Computed values

MnP-type GePd [Pnma], (001) surface plane, 9.3 Å thin film / DFT (PBEsol) / ⟨d_NN⟩ 2.484 angstrom / film thickness measured between the outermost atomic centers 8.207 angstrom / smallest interatomic separation 2.472 angstrom